{"formula": "LiTlInI3", "sg": "P21/m", "xc": "r²SCAN+rVV10", "nearest neighbours (Li–I) [Å]": 2.74, "nearest neighbours (In–I) [Å]": 3.20, "nearest neighbours (Tl–I) [Å]": 3.42}
{"formula": "Cs2Y2USe6", "sg": "C2/m", "xc": "r²SCAN+rVV10", "nearest neighbours (U–Se) [Å]": 2.85, "nearest neighbours (Y–Se) [Å]": 2.87, "nearest neighbours (Cs–Se) [Å]": 3.59}
{"formula": "HgIn2Te2", "sg": "P21/m", "xc": "r²SCAN+rVV10", "nearest neighbours (Hg–In) [Å]": 2.92, "nearest neighbours (In–Te) [Å]": 2.98}
{"formula": "alpha-V4As3", "sg": "Cmcm", "xc": "r2SCAN", "nearest neighbours (V–As) [Å]": 2.47}
{"formula": "PtNi4Fe", "sg": "C2/m", "xc": "r2SCAN", "nearest neighbours (Ni–Ni) [Å]": 2.48, "nearest neighbours (Fe–Ni) [Å]": 2.50, "nearest neighbours (Ni–Pt) [Å]": 2.55}
{"formula": "Sn2GeTe3", "sg": "P-3m1", "xc": "r²SCAN+rVV10", "nearest neighbours (Ge–Te) [Å]": 3.01, "nearest neighbours (Sn–Te) [Å]": 3.14}
{"formula": "magnesium indium telluride", "sg": "P-42m", "xc": "r²SCAN+rVV10", "nearest neighbours (Mg–Te) [Å]": 2.79, "nearest neighbours (In–Te) [Å]": 2.81}
{"formula": "Al2Se3", "sg": "Imm2", "xc": "r²SCAN+rVV10", "nearest neighbours (Al–Se) [Å]": 2.31}
{"formula": "NiZnCs2F6", "sg": "R-3m", "xc": "r²SCAN+U", "nearest neighbours (Zn–F) [Å]": 2.03, "nearest neighbours (Ni–F) [Å]": 2.05, "nearest neighbours (Cs–F) [Å]": 2.99}
{"formula": "Tl5ScSe4", "sg": "C2/m", "xc": "r²SCAN+rVV10", "nearest neighbours (Sc–Se) [Å]": 2.74, "nearest neighbours (Tl–Se) [Å]": 2.90}
{"formula": "MnYbGe", "sg": "P-62m", "xc": "r2SCAN", "nearest neighbours (Mn–Ge) [Å]": 2.69, "nearest neighbours (Yb–Ge) [Å]": 2.95}
{"formula": "PdRbCsF4", "sg": "Pmmm", "xc": "r2SCAN", "nearest neighbours (Pd–F) [Å]": 1.97, "nearest neighbours (Rb–F) [Å]": 2.92, "nearest neighbours (Cs–F) [Å]": 3.07}
{"formula": "ZrFe3", "sg": "P63/mmc", "xc": "r2SCAN", "nearest neighbours (Fe–Fe) [Å]": 2.46, "nearest neighbours (Zr–Fe) [Å]": 2.86}
{"formula": "Zr4Hf3", "sg": "P63/m", "xc": "r2SCAN", "nearest neighbours (Hf–Hf) [Å]": 3.14, "nearest neighbours (Hf–Zr) [Å]": 3.16, "nearest neighbours (Zr–Zr) [Å]": 3.17}
{"formula": "RhMn2Ta3", "sg": "P4/mmm", "xc": "r2SCAN", "nearest neighbours (Ta–Mn) [Å]": 2.62, "nearest neighbours (Ta–Rh) [Å]": 2.79}
{"formula": "AlAuS2", "sg": "P2/c", "xc": "r2SCAN", "nearest neighbours (Au–S) [Å]": 2.34, "nearest neighbours (Al–S) [Å]": 2.38}
{"formula": "InSeF", "sg": "C2/m", "xc": "r²SCAN+rVV10", "nearest neighbours (In–F) [Å]": 2.12, "nearest neighbours (In–Se) [Å]": 2.64}
{"formula": "Bi2SiO5", "sg": "Pnma", "xc": "r2SCAN", "nearest neighbours (Si–O) [Å]": 1.62, "nearest neighbours (Bi–O) [Å]": 2.11}
{"formula": "GaCu2Pd4Sr", "sg": "R-3m", "xc": "r2SCAN", "nearest neighbours (Pd–Ga) [Å]": 2.43, "nearest neighbours (Pd–Cu) [Å]": 2.52, "nearest neighbours (Sr–Pd) [Å]": 3.13}
{"formula": "KSrC2O6", "sg": "C2/c", "xc": "r2SCAN", "nearest neighbours (C–O) [Å]": 1.27, "nearest neighbours (Sr–O) [Å]": 2.50, "nearest neighbours (K–O) [Å]": 2.81}
{"formula": "Hf4ZnC2Bi", "sg": "P-6m2", "xc": "r2SCAN", "nearest neighbours (Hf–C) [Å]": 2.27, "nearest neighbours (Hf–Zn) [Å]": 2.95, "nearest neighbours (Hf–Bi) [Å]": 3.11}
{"formula": "La2NiPt6Ge", "sg": "C2/m", "xc": "r2SCAN", "nearest neighbours (Pt–Ge) [Å]": 2.48, "nearest neighbours (Ni–Pt) [Å]": 2.49, "nearest neighbours (La–Pt) [Å]": 3.11}
{"formula": "cubic tin(IV) pyrophosphate", "sg": "Pa-3", "xc": "r2SCAN", "nearest neighbours (P–O) [Å]": 1.50, "nearest neighbours (Sn–O) [Å]": 2.01}
{"formula": "Ru2Y3Ca", "sg": "P4/mmm", "xc": "r2SCAN", "nearest neighbours (Y–Ru) [Å]": 2.88, "nearest neighbours (Ca–Ca) [Å]": 3.44}
{"formula": "GaCuIr2", "sg": "Fm-3m", "xc": "r2SCAN", "nearest neighbours (Ir–Cu) [Å]": 2.59, "nearest neighbours (Ir–Ga) [Å]": 2.59}
{"formula": "AuCu2Ca5", "sg": "I4/mcm", "xc": "r2SCAN", "nearest neighbours (Cu–Cu) [Å]": 2.39, "nearest neighbours (Ca–Cu) [Å]": 3.07, "nearest neighbours (Ca–Au) [Å]": 3.23}
{"formula": "PtMoVTi", "sg": "F-43m", "xc": "r2SCAN", "nearest neighbours (Ti–Mo) [Å]": 2.68, "nearest neighbours (V–Mo) [Å]": 2.68, "nearest neighbours (V–Pt) [Å]": 2.68}
{"formula": "lanthanum formate", "sg": "R3m", "xc": "r2SCAN", "nearest neighbours (H–C) [Å]": 1.10, "nearest neighbours (C–O) [Å]": 1.25, "nearest neighbours (La–O) [Å]": 2.51}
{"formula": "Sc3In3ZrSe8", "sg": "R-3m", "xc": "r²SCAN+rVV10", "nearest neighbours (Sc–Se) [Å]": 2.70, "nearest neighbours (Zr–Se) [Å]": 2.71, "nearest neighbours (In–Se) [Å]": 3.16}
{"formula": "Y2RhIr3P4", "sg": "P-4m2", "xc": "r2SCAN", "nearest neighbours (Ir–P) [Å]": 2.32, "nearest neighbours (Rh–P) [Å]": 2.45, "nearest neighbours (Y–P) [Å]": 3.08}
{"formula": "La4P2TeS", "sg": "P2/m", "xc": "r²SCAN+rVV10", "nearest neighbours (La–P) [Å]": 2.93, "nearest neighbours (La–S) [Å]": 3.09, "nearest neighbours (La–Te) [Å]": 3.18}
{"formula": "Be2Te7Cl6", "sg": "Pnnm", "xc": "r²SCAN+rVV10", "nearest neighbours (Be–Cl) [Å]": 1.98, "nearest neighbours (Te–Te) [Å]": 2.79}